With r2SCAN, we obtain for Ba1 O9 Si3 Sn1 (space group P-6c2) (remark: signs depend on the cell's orientation) an electrons' part of the Pockels coefficient (r22) of -0.31 pm/V.

With r2SCAN and r2SCAN+rVV10, we obtain for CuGaSnSe<sub>4</sub> (space group I-4, No. 82) (remark: signs depend on the cell's orientation) an electrons' part of the Pockels coefficient (r41) of 4.80 pm/V, an electrons' part of the Pockels coefficient (r63) of 4.94 pm/V, an electrons' part of the Pockels coefficient (r51) of -1.20 pm/V and an electrons' part of the Pockels coefficient (r13) of -1.23 pm/V.

With r2SCAN, we obtain for GeNb<sub>2</sub>O<sub>6</sub> (space group R3, No. 146) (remark: signs depend on the cell's orientation) an electrons' part of the Pockels coefficient (r22) of 0.60 pm/V, an electrons' part of the Pockels coefficient (r51) of -0.42 pm/V, an electrons' part of the Pockels coefficient (r33) of 0.33 pm/V, an electrons' part of the Pockels coefficient (r11) of 0.00 pm/V, an electrons' part of the Pockels coefficient (r41) of 0.00 pm/V and an electrons' part of the Pockels coefficient (r13) of -0.40 pm/V.

With r2SCAN, we obtain for Bi14O16(SeO4)5 (space group C2) (remark: signs depend on the cell's orientation) an electrons' part of the Pockels coefficient (r32) of 0.19 pm/V, an electrons' part of the Pockels coefficient (r43) of 0.18 pm/V, an electrons' part of the Pockels coefficient (r22) of 0.16 pm/V, an electrons' part of the Pockels coefficient (r41) of 0.10 pm/V, an electrons' part of the Pockels coefficient (r52) of 0.10 pm/V and an electrons' part of the Pockels coefficient (r61) of 0.01 pm/V.

Calculations on Ag<sub>2</sub>BeSnS<sub>4</sub> (space group I-42m, No. 121) with r2SCAN (remark: signs depend on the cell's orientation) yield an electrons' part of the Pockels coefficient (r41) of 1.01 pm/V and an electrons' part of the Pockels coefficient (r63) of 1.06 pm/V.

With r2SCAN, we obtain for Ca<sub>8</sub>N<sub>4</sub>Se (space group F-43m, No. 216) (remark: signs depend on the cell's orientation) an electrons' part of the Pockels coefficient (r41) of 2.49 pm/V.

Calculations on BaNbO2N (space group P4mm) with r2SCAN (remark: signs depend on the cell's orientation) yield an electrons' part of the Pockels coefficient (r51) of -2.10 pm/V, an electrons' part of the Pockels coefficient (r13) of -2.17 pm/V and an electrons' part of the Pockels coefficient (r33) of -1.82 pm/V.

Calculations on Ag<sub>2</sub>CuVTe<sub>4</sub> (space group P-42m, No. 111) with r2SCAN and r2SCAN+rVV10 (remark: signs depend on the cell's orientation) yield an electrons' part of the Pockels coefficient (r41) of -0.41 pm/V and an electrons' part of the Pockels coefficient (r63) of -0.46 pm/V.

With r2SCAN and r2SCAN+rVV10, we obtain for Sr<sub>4</sub>OCl<sub>6</sub> (space group P6<sub>3</sub>mc, No. 186) (remark: signs depend on the cell's orientation) an electrons' part of the Pockels coefficient (r51) of 0.02 pm/V, an electrons' part of the Pockels coefficient (r33) of -0.08 pm/V and an electrons' part of the Pockels coefficient (r13) of 0.02 pm/V.

With r2SCAN, we obtain for wurtzite ZnO (remark: signs depend on the cell's orientation) an electrons' part of the Pockels coefficient (r33) of 4.77 pm/V, an electrons' part of the Pockels coefficient (r13) of -1.97 pm/V and an electrons' part of the Pockels coefficient (r51) of -1.94 pm/V.

Calculations on ZnTe (space group F-43m) with r2SCAN and r2SCAN+rVV10 (remark: signs depend on the cell's orientation) yield an electrons' part of the Pockels coefficient (r41) of -3.47 pm/V.

Calculations on BiScSe3 (space group R3m) with r2SCAN and r2SCAN+rVV10 (remark: signs depend on the cell's orientation) yield an electrons' part of the Pockels coefficient (r33) of 8.19 pm/V, an electrons' part of the Pockels coefficient (r22) of -1.95 pm/V, an electrons' part of the Pockels coefficient (r51) of -1.10 pm/V and an electrons' part of the Pockels coefficient (r13) of -0.77 pm/V.

Calculations on Ca<sub>4</sub>P<sub>6</sub>N<sub>12</sub>S (space group I-43m, No. 217) with r2SCAN (remark: signs depend on the cell's orientation) yield an electrons' part of the Pockels coefficient (r41) of -0.40 pm/V.

Calculations on BeZnSi<sub>2</sub>As<sub>4</sub> (space group I-4, No. 82) with r2SCAN (remark: signs depend on the cell's orientation) yield an electrons' part of the Pockels coefficient (r63) of 1.95 pm/V, an electrons' part of the Pockels coefficient (r41) of 1.90 pm/V, an electrons' part of the Pockels coefficient (r51) of 0.17 pm/V and an electrons' part of the Pockels coefficient (r13) of 0.17 pm/V.

With r2SCAN, we obtain for MgZnS<sub>2</sub> (space group Cm, No. 8) (remark: signs depend on the cell's orientation) an electrons' part of the Pockels coefficient (r21) of -0.43 pm/V, an electrons' part of the Pockels coefficient (r13) of 0.49 pm/V, an electrons' part of the Pockels coefficient (r62) of -0.43 pm/V, an electrons' part of the Pockels coefficient (r51) of 0.50 pm/V, an electrons' part of the Pockels coefficient (r11) of 0.44 pm/V and an electrons' part of the Pockels coefficient (r33) of -0.18 pm/V.

With r2SCAN, we obtain for Li8TaNb7O24 (space group R3) (remark: signs depend on the cell's orientation) an electrons' part of the Pockels coefficient (r33) of -3.97 pm/V, an electrons' part of the Pockels coefficient (r51) of -1.05 pm/V, an electrons' part of the Pockels coefficient (r13) of -1.00 pm/V, an electrons' part of the Pockels coefficient (r22) of 0.10 pm/V, an electrons' part of the Pockels coefficient (r11) of 0.02 pm/V and an electrons' part of the Pockels coefficient (r41) of 0.00 pm/V.

Calculations on B2SeS2 (space group I41md) with r2SCAN (remark: signs depend on the cell's orientation) yield an electrons' part of the Pockels coefficient (r13) of -0.24 pm/V, an electrons' part of the Pockels coefficient (r51) of -0.26 pm/V and an electrons' part of the Pockels coefficient (r33) of -0.44 pm/V.

Calculations on Sr<sub>2</sub>Nb<sub>2</sub>O<sub>7</sub> (space group Cmc2<sub>1</sub>, No. 36) with r2SCAN (remark: signs depend on the cell's orientation) yield an electrons' part of the Pockels coefficient (r33) of -1.37 pm/V, an electrons' part of the Pockels coefficient (r51) of -0.84 pm/V, an electrons' part of the Pockels coefficient (r13) of -0.80 pm/V, an electrons' part of the Pockels coefficient (r23) of -0.09 pm/V and an electrons' part of the Pockels coefficient (r42) of -0.09 pm/V.

Calculations on TeO<sub>3</sub> (space group P6<sub>3</sub>22, No. 182) with r2SCAN (remark: signs depend on the cell's orientation) yield an electrons' part of the Pockels coefficient (r41) of 0.00 pm/V.

With r2SCAN, we obtain for Ba3Ga3TaSi2O14 (space group P321) (remark: signs depend on the cell's orientation) an electrons' part of the Pockels coefficient (r11) of 0.41 pm/V and an electrons' part of the Pockels coefficient (r41) of 0.00 pm/V.

With r2SCAN, we obtain for RbZn<sub>2</sub>(BO<sub>3</sub>)Cl<sub>2</sub> (space group R32, No. 155) (remark: signs depend on the cell's orientation) an electrons' part of the Pockels coefficient (r11) of 0.42 pm/V and an electrons' part of the Pockels coefficient (r41) of 0.00 pm/V.

With r2SCAN, we obtain for LaY<sub>7</sub>O<sub>12</sub> (space group I2<sub>1</sub>2<sub>1</sub>2<sub>1</sub>, No. 24) (remark: signs depend on the cell's orientation) an electrons' part of the Pockels coefficient (r52) of -0.10 pm/V, an electrons' part of the Pockels coefficient (r63) of -0.10 pm/V and an electrons' part of the Pockels coefficient (r41) of -0.10 pm/V.

With r2SCAN and r2SCAN+rVV10, we obtain for BaSr2CaSb2O (space group I4mm) (remark: signs depend on the cell's orientation) an electrons' part of the Pockels coefficient (r33) of 1.28 pm/V, an electrons' part of the Pockels coefficient (r13) of -0.80 pm/V and an electrons' part of the Pockels coefficient (r51) of -0.85 pm/V.

Calculations on La<sub>3</sub>AsS<sub>6</sub> (space group Cmc2<sub>1</sub>, No. 36) with r2SCAN and r2SCAN+rVV10 (remark: signs depend on the cell's orientation) yield an electrons' part of the Pockels coefficient (r33) of 6.83 pm/V, an electrons' part of the Pockels coefficient (r23) of 0.54 pm/V, an electrons' part of the Pockels coefficient (r51) of -0.36 pm/V, an electrons' part of the Pockels coefficient (r13) of -0.37 pm/V and an electrons' part of the Pockels coefficient (r42) of 0.52 pm/V.

Calculations on TiO(IO<sub>3</sub>)<sub>2</sub> (space group Cmc2<sub>1</sub>, No. 36) with r2SCAN and r2SCAN+rVV10 (remark: signs depend on the cell's orientation) yield an electrons' part of the Pockels coefficient (r33) of 3.02 pm/V, an electrons' part of the Pockels coefficient (r13) of 0.55 pm/V, an electrons' part of the Pockels coefficient (r51) of 0.41 pm/V, an electrons' part of the Pockels coefficient (r23) of 0.18 pm/V and an electrons' part of the Pockels coefficient (r42) of 0.16 pm/V.

With r2SCAN, we obtain for Pb<sub>4</sub>Zr<sub>3</sub>TiO<sub>12</sub> (space group Pm, No. 6) (remark: signs depend on the cell's orientation) an electrons' part of the Pockels coefficient (r33) of 0.71 pm/V, an electrons' part of the Pockels coefficient (r62) of -0.80 pm/V, an electrons' part of the Pockels coefficient (r21) of -0.77 pm/V, an electrons' part of the Pockels coefficient (r53) of -0.58 pm/V, an electrons' part of the Pockels coefficient (r11) of -0.09 pm/V and an electrons' part of the Pockels coefficient (r42) of -0.10 pm/V.

Calculations on P<sub>2</sub>TeSe<sub>6</sub> (space group R3, No. 146) with r2SCAN and r2SCAN+rVV10 (remark: signs depend on the cell's orientation) yield an electrons' part of the Pockels coefficient (r33) of -5.28 pm/V, an electrons' part of the Pockels coefficient (r22) of 2.01 pm/V, an electrons' part of the Pockels coefficient (r41) of 0.00 pm/V, an electrons' part of the Pockels coefficient (r51) of -0.55 pm/V, an electrons' part of the Pockels coefficient (r13) of -0.32 pm/V and an electrons' part of the Pockels coefficient (r11) of -0.09 pm/V.

Calculations on Y2Ag2Te3Se (space group Cm) with r2SCAN and r2SCAN+rVV10 (remark: signs depend on the cell's orientation) yield an electrons' part of the Pockels coefficient (r33) of -1.78 pm/V, an electrons' part of the Pockels coefficient (r11) of 1.78 pm/V, an electrons' part of the Pockels coefficient (r51) of -0.43 pm/V, an electrons' part of the Pockels coefficient (r53) of -0.56 pm/V, an electrons' part of the Pockels coefficient (r31) of -0.60 pm/V and an electrons' part of the Pockels coefficient (r23) of -0.28 pm/V.

Calculations on Ba4SbPO (space group I4mm) with r2SCAN and r2SCAN+rVV10 (remark: signs depend on the cell's orientation) yield an electrons' part of the Pockels coefficient (r33) of -2.50 pm/V, an electrons' part of the Pockels coefficient (r51) of 1.09 pm/V and an electrons' part of the Pockels coefficient (r13) of 1.05 pm/V.

With r2SCAN, we obtain for RbZn<sub>2</sub>(BO<sub>3</sub>)Br<sub>2</sub> (space group R32, No. 155) (remark: signs depend on the cell's orientation) an electrons' part of the Pockels coefficient (r11) of -0.41 pm/V and an electrons' part of the Pockels coefficient (r41) of 0.00 pm/V.

With r2SCAN and r2SCAN+rVV10, we obtain for MgIn<sub>2</sub>Te<sub>4</sub> (space group I-4, No. 82) (remark: signs depend on the cell's orientation) an electrons' part of the Pockels coefficient (r63) of -4.99 pm/V, an electrons' part of the Pockels coefficient (r41) of -4.87 pm/V, an electrons' part of the Pockels coefficient (r51) of 0.82 pm/V and an electrons' part of the Pockels coefficient (r13) of 0.84 pm/V.

With r2SCAN, we obtain for MgSc<sub>2</sub>SnO<sub>6</sub> (space group R3, No. 146) (remark: signs depend on the cell's orientation) an electrons' part of the Pockels coefficient (r33) of 0.94 pm/V, an electrons' part of the Pockels coefficient (r22) of -0.09 pm/V, an electrons' part of the Pockels coefficient (r11) of -0.41 pm/V, an electrons' part of the Pockels coefficient (r13) of -0.31 pm/V, an electrons' part of the Pockels coefficient (r51) of -0.33 pm/V and an electrons' part of the Pockels coefficient (r41) of 0.00 pm/V.